Calculated properties

Re substituting for Fe in K2FeC4O4 (Fddd) (1 in 4) was studied in PBEsol+U, where its cell spin magnetic moment equals 0.976 μ_B and its maximum site-projected spin moment equals 0.145 μ_B.

Within HSEsol, monoclinic HfSnSe4 (P2_1/m) is found to have a calculated min. direct gap of 1.632 eV.

Within DFT-PBEsol, Ag2CdSiS4 (I-42m) is found to have a mean atomic volume of 22 Å³ per atom.

Within hybrid DFT (HSE06), a (110)-oriented tetragonal Mg4ZnIn5 surface (P4/mmm) (6.7 Å film) (remark: doubtful: it includes the strain energy of another functional's geometry) is found to have a surface energy γ of 0.6 J m-2.

Within PET-MAD-S 1.6 (machine-learned potential), tetragonal YRhAu2 (I-4m2) is found to have a B0 of 129 GPa.

orthorhombic HfZr2N (Immm) was studied in PET-OMAD-S (machine-learned potential), where its enthalpy of formation equals -1.0 eV per atom.

monoclinic NiAuZn3 (P2_1/m) was studied in DFT-PBEsol, where its Debye temperature from elastic wave velocities equals 250.5 K.

A neutral zinc vacancy (V(Zn)) (site 1 of 2) in monoclinic Cd2Hg3Zn2Te7 (Cm) (42-atom cell, from the pure elements) was studied in MACE-MPA-0 (machine-learned potential), where its formation energy E_f equals 1.5 eV.

tetragonal Ta2VSi2 (P4/mbm) was studied in DFT (r2SCAN), where its mean atomic volume equals 15 Å³ per atom.

Within DFT-PBEsol, an arsenic-on-selenium substitution (As(Se)) (site 1 of 3) in triclinic Rb2Sb2SSe3 (P1) (1 in 12) is found to have a cell spin magnetic moment of 1 μ_B and a maximum site-projected spin moment of 0.263 μ_B.

Within DFT (r2SCAN), a (010)-oriented orthorhombic Pt2B surface (Pnnm) (11.2 Å film) (remark: doubtful) is found to have a DOS within ~0.2 eV of EF of 0.405 states/eV per atom.

A neutral tantalum vacancy (V(Ta)) in hexagonal Ta2Fe3Sn (P6_3/mmc) (36-atom cell, from the pure elements) was studied in DFT (r2SCAN), where its formation energy E_f equals 2.9 eV.

tetragonal WCo5Al4 (P4/mmm) was studied in PET-OMat-S (machine-learned potential), where its elastic stiffness coefficient c44 equals 151.8 GPa, its Poisson's ratio (Hill) equals 0.257, its speed of sound (longitudinal, polycrystalline) equals 6.465 km/s, its polycrystalline transverse sound velocity equals 3.697 km/s and its Debye temperature from elastic wave velocities equals 535.9 K.

Within hybrid DFT (HSE06), a (001) slab of CaLaSi2 (about 13 Å thick (on the ordered crystal's own axes)) is found to have a DOS within ~0.2 eV of EF of 0.361 states/eV per atom.

orthorhombic Ca2Ni (Pnma) was studied in HSE12s, where its calculated bandgap energy equals 0.0 eV.

Within DFT (r2SCAN), a neutral tellurium vacancy (V(Te)) (site 1 of 2) in orthorhombic SrGa2Te4 (Cccm) (28-atom cell) is found to have a mean radial displacement of the defect's first coordination shell (positive outward) of 0.048 Å and a maximum atomic displacement in the host lattice of 0.859 Å.